[HSE06 + transition-state theory with a kT/h prefactor] Si dangling bond with two N and one O back bonds near the Si(001)/Si2N2O interface, 3.4 Å into the amorphous Si2N2O from interface 2, total charge 0, reaction: Si-H + H′2 → Si-H′ + HH′ (remark: one path at one site in one model; not checked against measurements): log10 of the zero-point-energy-corrected forward reaction frequency in Hz (s⁻¹) at 125 °C = -18.0, log10 of the zero-point-energy-corrected forward reaction frequency in Hz (s⁻¹) at 400 °C = -5.1, log10(k_rev/s⁻¹) with zero-point energy correction at 125 °C = -18.0, log10(k_rev/s⁻¹) with zero-point energy correction at 400 °C = -5.2
[HISS + transition-state theory with a kT/h prefactor] twofold-coordinated O with a dangling bond (bonded to two Hf) near the a-HfO2/monolayer-WSe2 interface, 1.5 Å into the amorphous HfO2 from interface 1, total charge 0, reaction: O-H + H′2 → O-H′ + HH′ (remark: one path at one site in one model; not checked against measurements): log10 of the zero-point-energy-corrected forward reaction frequency in Hz (s⁻¹) at 125 °C = -11.5, log10 of the zero-point-energy-corrected forward reaction frequency in Hz (s⁻¹) at 400 °C = -1.3, log10(k_rev/s⁻¹) with zero-point energy correction at 125 °C = -10.8, log10(k_rev/s⁻¹) with zero-point energy correction at 400 °C = -0.9
[RPBE + transition-state theory with a kT/h prefactor] a Si dangling bond (backed by three Si) near the interface of SiO2 on Si0.75Ge0.25(001) strained to Si, 0.8 Å into the Si0.75Ge0.25 from interface 2, total charge 0, reaction: Si-H → bare Si + H in a nearby bond (remark: one path at one site in one model; the same calculation in HSE06 missed its lab check): log10 of the zero-point-energy-corrected forward reaction frequency in Hz (s⁻¹) at 125 °C = -13.9, log10 of the zero-point-energy-corrected forward reaction frequency in Hz (s⁻¹) at 400 °C = -2.7
[HISS + transition-state theory with a kT/h prefactor] Si dangling bond with two N and one O back bonds near the Si(001)/Si4O5N2 interface, 1.9 Å into the amorphous Si4O5N2 from interface 1, total charge 0, reaction: Si-H + HF → Si-F + H2 (remark: one path at one site in one model; not checked against measurements): log10 of the zero-point-energy-corrected forward reaction frequency in Hz (s⁻¹) at 125 °C = -9.1, log10 of the zero-point-energy-corrected forward reaction frequency in Hz (s⁻¹) at 400 °C = 0.1, log10(k_rev/s⁻¹) with zero-point energy correction at 125 °C = -24.3, log10(k_rev/s⁻¹) with zero-point energy correction at 400 °C = -8.9
[r2SCAN+rVV10 + transition-state theory with a kT/h prefactor] a Si dangling bond (backed by two Si and one O) near the interface of HfO2/SiO2 on Si(001), 0.6 Å into the Si from interface 1, the upper (001) face of Si against SiO2, total charge 0, reaction: Si-H + NH3 → Si-NH2 + H2 (remark: one path at one site in one model; an end point may not be fully relaxed; not checked against measurements): log10 of the zero-point-energy-corrected forward reaction frequency in Hz (s⁻¹) at 125 °C = -3.6, log10 of the zero-point-energy-corrected forward reaction frequency in Hz (s⁻¹) at 400 °C = 3.4, log10(k_rev/s⁻¹) with zero-point energy correction at 125 °C = -6.2, log10(k_rev/s⁻¹) with zero-point energy correction at 400 °C = 1.8
[r2SCAN+rVV10 + transition-state theory with a kT/h prefactor] an O vacancy near the interface of HfO2/SiO2 on Si0.75Ge0.25(001) strained to Si, 0.3 Å into the Si0.75Ge0.25 from interface 1, the upper (001) face of Si0.75Ge0.25 against SiO2, total charge 0, reaction: among the atoms of Si-Si + HCl, a step that breaks Si-Si and O-H and forms Si-H and Si-H (remark: one path at one site in one model; a more direct path may be much lower; not checked against measurements): log10 of the zero-point-energy-corrected forward reaction frequency in Hz (s⁻¹) at 125 °C = -8.4, log10 of the zero-point-energy-corrected forward reaction frequency in Hz (s⁻¹) at 400 °C = 0.5
[r2SCAN + transition-state theory with a kT/h prefactor] missing O atom near the interface of amorphous ZrO2 with amorphous SiO2, 2.0 Å into the amorphous ZrO2 from interface 1, total charge +1, reaction: H in the O vacancy → the vacancy + H on a nearby anion (remark: one path at one site in one model; not checked against measurements): log10 of the zero-point-energy-corrected forward reaction frequency in Hz (s⁻¹) at 125 °C = -21.2, log10 of the zero-point-energy-corrected forward reaction frequency in Hz (s⁻¹) at 400 °C = -7.1
[LC-ωPBE + transition-state theory with a kT/h prefactor] a Si dangling bond (backed by three O) near the interface of SiO2 on Si(001) (model 3), 3.6 Å into the amorphous SiO2 from interface 2, total charge 0, reaction: Si• + H2O → Si-OH + H (remark: one path at one site in one model; the released atom ends up bonded, not free; not checked against measurements): log10 of the zero-point-energy-corrected forward reaction frequency in Hz (s⁻¹) at 125 °C = 2.4, log10 of the zero-point-energy-corrected forward reaction frequency in Hz (s⁻¹) at 400 °C = 6.9
[r2SCAN + transition-state theory with a kT/h prefactor] missing O atom near the interface of amorphous HfO2 with amorphous InGa3Zn2O8, 2.6 Å into the amorphous InGa3Zn2O8 from interface 2, total charge +1, reaction: H in the O vacancy → the vacancy + H on a nearby anion (remark: one path at one site in one model; not checked against measurements): log10 of the zero-point-energy-corrected forward reaction frequency in Hz (s⁻¹) at 125 °C = -5.3, log10 of the zero-point-energy-corrected forward reaction frequency in Hz (s⁻¹) at 400 °C = 2.4
[r2SCAN+rVV10 + transition-state theory with a kT/h prefactor] intact Hf–O bond near the amorphous HfO2/amorphous SiO2 interface, 2.1 Å into the amorphous HfO2 from interface 1, total charge 0, reaction: among the atoms of Hf-O + NH3, a step that breaks Hf-O, Hf-O, Hf-O, Hf-O, Hf-O, Hf-O, Hf-O and N-H and forms Hf-O, Hf-N, Hf-O and O-H (remark: one path at one site in one model; a more direct path may be much lower; an end point may not be fully relaxed; more than one step, with one saddle converged; not checked against measurements): log10 of the zero-point-energy-corrected forward reaction frequency in Hz (s⁻¹) at 125 °C = -19.3, log10 of the zero-point-energy-corrected forward reaction frequency in Hz (s⁻¹) at 400 °C = -5.9
[HSE06 + transition-state theory with a kT/h prefactor] Si dangling bond back-bonded to two Si and one O near the HfO2/Si(001) interface, 0.6 Å into the Si from interface 2, the lower (001) face of Si against HfO2, total charge 0, reaction: Si• + H2 → Si-H + H (remark: one path at one site in one model; the released atom ends up bonded, not free; this method missed its lab check): log10 of the zero-point-energy-corrected forward reaction frequency in Hz (s⁻¹) at 125 °C = 5.9, log10 of the zero-point-energy-corrected forward reaction frequency in Hz (s⁻¹) at 400 °C = 9.0, log10(k_rev/s⁻¹) with zero-point energy correction at 125 °C = 5.3, log10(k_rev/s⁻¹) with zero-point energy correction at 400 °C = 8.7
[HSE06 + transition-state theory with a kT/h prefactor] oxygen vacancy near the GeO2/Ge(001) interface, 0.6 Å into the amorphous GeO2 from interface 1, total charge 0, reaction: Ge-Ge + H2O → Ge-OH + H-Ge (remark: one path at one site in one model; an end point may not be fully relaxed; may include a change elsewhere in the stack; not checked against measurements): log10 of the zero-point-energy-corrected forward reaction frequency in Hz (s⁻¹) at 125 °C = 7.8, log10 of the zero-point-energy-corrected forward reaction frequency in Hz (s⁻¹) at 400 °C = 10.1, log10(k_rev/s⁻¹) with zero-point energy correction at 125 °C = -0.6, log10(k_rev/s⁻¹) with zero-point energy correction at 400 °C = 5.2
[r2SCAN + transition-state theory with a kT/h prefactor] missing O atom near the interface of amorphous SiO2 with amorphous InGaZnO4, atomistic model 2, 1.8 Å into the amorphous SiO2 from interface 1, total charge 0, reaction: Si-Si + H2O → Si-OH + H-Si (remark: one path at one site in one model; the bonds that change differ from those named; may include a change elsewhere in the stack; more than one step, with one saddle converged; not checked against measurements): log10 of the zero-point-energy-corrected forward reaction frequency in Hz (s⁻¹) at 125 °C = 8.3, log10 of the zero-point-energy-corrected forward reaction frequency in Hz (s⁻¹) at 400 °C = 10.4, log10(k_rev/s⁻¹) with zero-point energy correction at 125 °C = -21.2, log10(k_rev/s⁻¹) with zero-point energy correction at 400 °C = -7.0
[HSE06 + transition-state theory with a kT/h prefactor] Si dangling bond with two C back-bonds and one N back-bond near the nitridated SiO2/4H-SiC(11-20) interface, 0.6 Å into the 4H-SiC from interface 2, total charge 0, reaction: Si-H → bare Si + H in a nearby bond (remark: one path at one site in one model; the bonds that change differ from those named; this method missed its lab check): log10 of the zero-point-energy-corrected forward reaction frequency in Hz (s⁻¹) at 125 °C = -26.8, log10 of the zero-point-energy-corrected forward reaction frequency in Hz (s⁻¹) at 400 °C = -10.4, log10(k_rev/s⁻¹) with zero-point energy correction at 125 °C = 7.6, log10(k_rev/s⁻¹) with zero-point energy correction at 400 °C = 10.0
[HSE06 + transition-state theory with a kT/h prefactor] an O vacancy near the interface of amorphous Al2O3 on bixbyite In2O3(001), 1.9 Å into the amorphous Al2O3 from interface 2, total charge +1, reaction: H in the O vacancy → the vacancy + H on a nearby anion (remark: one path at one site in one model; not checked against measurements): log10 of the zero-point-energy-corrected forward reaction frequency in Hz (s⁻¹) at 125 °C = -13.6, log10 of the zero-point-energy-corrected forward reaction frequency in Hz (s⁻¹) at 400 °C = -2.6
[r2SCAN+rVV10 + transition-state theory with a kT/h prefactor] threefold-coordinated Si atom with one dangling bond and three N neighbours, near the interface between Si3N4 and the polar faces of GaN, 1.0 Å into the amorphous Si3N4 from interface 2, the N face, (000-1), of GaN against Si3N4, total charge 0, reaction: Si-H + NH3 → Si-NH2 + H2 (remark: one path at one site in one model; not checked against measurements): log10 of the zero-point-energy-corrected forward reaction frequency in Hz (s⁻¹) at 125 °C = -10.2, log10 of the zero-point-energy-corrected forward reaction frequency in Hz (s⁻¹) at 400 °C = -0.5, log10(k_rev/s⁻¹) with zero-point energy correction at 125 °C = -1.6, log10(k_rev/s⁻¹) with zero-point energy correction at 400 °C = 4.5
[HISS + transition-state theory with a kT/h prefactor] missing O atom near the interface of amorphous HfO2 with amorphous In2O3, 1.6 Å into the amorphous In2O3 from interface 2, total charge +1, reaction: H in the O vacancy → the vacancy + H on a nearby anion (remark: one path at one site in one model; an end point may not be fully relaxed; not checked against measurements): log10 of the zero-point-energy-corrected forward reaction frequency in Hz (s⁻¹) at 125 °C = 0.9, log10 of the zero-point-energy-corrected forward reaction frequency in Hz (s⁻¹) at 400 °C = 6.0
[HISS + transition-state theory with a kT/h prefactor] oxygen atom at a regular site near the amorphous Al2O3/amorphous In3GaZn2O8 interface, 0.6 Å into the amorphous In3GaZn2O8 from interface 2, total charge +1, reaction: O-H → H on another O, sought towards the channel's middle (remark: one path at one site in one model; not checked against measurements): log10 of the zero-point-energy-corrected forward reaction frequency in Hz (s⁻¹) at 125 °C = 10.3, log10 of the zero-point-energy-corrected forward reaction frequency in Hz (s⁻¹) at 400 °C = 11.6, log10(k_rev/s⁻¹) with zero-point energy correction at 125 °C = 5.5, log10(k_rev/s⁻¹) with zero-point energy correction at 400 °C = 8.7
[HISS + transition-state theory with a kT/h prefactor] Si-centred dangling bond with mixed Si₂Ge back-bonding near SiO2 on Si-strained Si0.5Ge0.5(001), 0.8 Å into the Si0.5Ge0.5 from interface 2, total charge 0, reaction: Si• + HF → Si-F + H (remark: one path at one site in one model; the bonds that change differ from those named; the released atom ends up bonded, not free; not checked against measurements): log10 of the zero-point-energy-corrected forward reaction frequency in Hz (s⁻¹) at 125 °C = -3.7, log10 of the zero-point-energy-corrected forward reaction frequency in Hz (s⁻¹) at 400 °C = 3.3, log10(k_rev/s⁻¹) with zero-point energy correction at 125 °C = -13.4, log10(k_rev/s⁻¹) with zero-point energy correction at 400 °C = -2.4
[HSE06 + transition-state theory with a kT/h prefactor] an As dangling bond (backed by one Al, one Ga and one In) near the interface of Al2O3 on As-terminated In0.5Ga0.5As(001), 1.1 Å into the In0.5Ga0.5As from interface 1, the upper As-terminated (001) face of In0.5Ga0.5As against Al2O3, total charge +1, reaction: As-H + H on an anion → bare As + H2 (remark: one path at one site in one model; the bonds that change differ from those named; not checked against measurements): log10 of the zero-point-energy-corrected forward reaction frequency in Hz (s⁻¹) at 125 °C = 1.2, log10 of the zero-point-energy-corrected forward reaction frequency in Hz (s⁻¹) at 400 °C = 6.2, log10(k_rev/s⁻¹) with zero-point energy correction at 125 °C = 3.7, log10(k_rev/s⁻¹) with zero-point energy correction at 400 °C = 7.7
[RPBE + transition-state theory with a kT/h prefactor] Si dangling bond (backed by two O and one Ge) near the interface of SiO2 on Ge(001), 1.1 Å into the amorphous SiO2 from interface 2, total charge 0, reaction: Si-H → bare Si + H in a nearby bond (remark: one path at one site in one model; a route with other bond changes is lower; the same calculation in HSE06 missed its lab check): log10 of the zero-point-energy-corrected forward reaction frequency in Hz (s⁻¹) at 125 °C = -24.9, log10 of the zero-point-energy-corrected forward reaction frequency in Hz (s⁻¹) at 400 °C = -9.2, log10(k_rev/s⁻¹) with zero-point energy correction at 125 °C = 1.9, log10(k_rev/s⁻¹) with zero-point energy correction at 400 °C = 6.7
[HISS + transition-state theory with a kT/h prefactor] an O vacancy near the interface of Hf0.5Zr0.5O2/SiO2 on Si(001), 1.1 Å into the amorphous Hf0.5Zr0.5O2 from interface 2, the first interface of SiO2 with Hf0.5Zr0.5O2, total charge +1, reaction: H in the O vacancy → the vacancy + H on a nearby anion (remark: one path at one site in one model; not checked against measurements): log10 of the zero-point-energy-corrected forward reaction frequency in Hz (s⁻¹) at 125 °C = -28.7, log10 of the zero-point-energy-corrected forward reaction frequency in Hz (s⁻¹) at 400 °C = -11.5, log10(k_rev/s⁻¹) with zero-point energy correction at 125 °C = 6.4, log10(k_rev/s⁻¹) with zero-point energy correction at 400 °C = 9.3
[r2SCAN + transition-state theory with a kT/h prefactor] an In dangling bond (backed by two As and one O) near the interface of HfO2 on In-terminated InAs(001), 0.3 Å into the InAs from interface 1, the upper cation-terminated (001) face of InAs against HfO2, total charge 0, reaction: In• + HF → In-F + H (remark: one path at one site in one model; the released atom ends up bonded, not free; not checked against measurements): log10 of the zero-point-energy-corrected forward reaction frequency in Hz (s⁻¹) at 125 °C = 9.7, log10 of the zero-point-energy-corrected forward reaction frequency in Hz (s⁻¹) at 400 °C = 11.2, log10(k_rev/s⁻¹) with zero-point energy correction at 125 °C = 3.9, log10(k_rev/s⁻¹) with zero-point energy correction at 400 °C = 7.8
[r2SCAN + transition-state theory with a kT/h prefactor] intact In–O bond near the amorphous Al2O3/amorphous InGaZnO4 interface, 3.3 Å into the amorphous InGaZnO4 from interface 2, total charge 0, reaction: In-O + H2 → In-H + H-O (remark: one path at one site in one model; may include a change elsewhere in the stack; not checked against measurements): log10 of the zero-point-energy-corrected forward reaction frequency in Hz (s⁻¹) at 125 °C = -0.3, log10 of the zero-point-energy-corrected forward reaction frequency in Hz (s⁻¹) at 400 °C = 5.3